With GGA-PBEsol, we obtain for cubic In2Hf6N [Fm-3m, cubic] a V/N of 19.0 Å³/atom.
Calculations on SrCo5P2 [Immm] with r²SCAN yield a density of states within about 0.4 eV of the Fermi energy of 1.060 states/eV per atom, a GH of 89.46 GPa, a polycrystalline Young's modulus (Hill) of 224.7 GPa, a VRH Poisson's ratio of 0.256, an aggregate compressional wave velocity VP of 6.189 km/s and an aggregate shear-wave velocity VS of 3.546 km/s.
Calculations on neutral N_i in trigonal Cu4Ag5 [P-3m1, trigonal] (36-site supercell) with HSE yield a density of states within about 0.4 eV of the Fermi energy of 0.215 states/eV per atom.
Calculations on tetragonal AuPd2Y2 (100) [P4/mbm, tetragonal] (film 7.4 angstroms in thickness) with GGA-PBEsol (remark: doubtful) yield a density of states within about 0.2 eV of the Fermi energy of 0.520 states/eV per atom.
Calculations on a neutral Ge-on-C antisite (site 2 of 2) in Ge3Si2C3 [Fmm2] (40-atom cell) with DD-RSH-CAM yield a computed maximum bandgap in the neighbourhood of the Fermi energy of 0.925 eV and a computed HOMO-LUMO gap of 0.925 eV.
With GGA-PBEsol, we obtain for cubic Zn2NiCo (110) [Fm-3m, cubic] (film 4.0 angstroms in thickness) a nearest-neighbor distance averaged over all atoms of 2.440 Å, a slab thickness between the outermost nuclei of 2.605 Å and a minimum atomic pair distance r_min of 2.439 Å.
With r²SCAN, we obtain for neutral V_Sr in tetragonal Rh2LaSrN2 [P-4m2, tetragonal] (24-site supercell) an average outward displacement of the defect's nearest neighbors of 0.036 Å and a maximum host-atom displacement of 0.141 Å.
Calculations on the (001) surface of CaIn2Ir4Sn4 [I-42m] (4.8 Å film) with r²SCAN yield a computed energy band gap of 0.00 eV.
Calculations on orthorhombic Ca2CdSbBi (100) [Cmc21, orthorhombic] (film 9.3 angstroms in thickness) with DFT-LDA yield an E_vac − E_CBM of 3.82 eV.
With HSE, we obtain for tetragonal IrTi2Ge2 [P4/mnc, tetragonal] a density of states within about 0.4 eV of the Fermi energy of 0.474 states/eV per atom.
With GGA-PBEsol, we obtain for a (001)-oriented film of Sn7Au2Ni4 (thickness t ≈ 8 Å (ordered-cell indices), In substitution at the outermost Sn sites) a density of states within about 0.2 eV of the Fermi energy of 0.628 states/eV per atom.
Calculations on orthorhombic Ti4Zr2HfSc [Amm2, orthorhombic] with MACE-MPA-0 (machine-learned potential) yield an aggregate shear-wave velocity VS of 2.476 km/s and a θD from elastic constants of 304.8 K.
Calculations on double perovskite CoFeLa2O6 (11-20) [R-3, rhombohedral] (film 8.2 angstroms in thickness) with r²SCAN yield a surface formation energy of 1.23 J/m².
Calculations on Al3PSb2 [Pm] with HSE yield a computed maximum bandgap in the neighbourhood of the Fermi energy of 1.294 eV and a computed HOMO-LUMO gap of 1.294 eV.
Calculations on monoclinic ordered Mg0.4Cd0.1Hg0.5Te [C2, monoclinic] with HSE yield a V/N of 34.7 Å³/atom.
With MACE-MPA-0 (machine-learned potential), we obtain for Sn substituting for Cr in MgCr3VS8 [R3m] (1 in 6) an energy of substitution of 0.71 eV.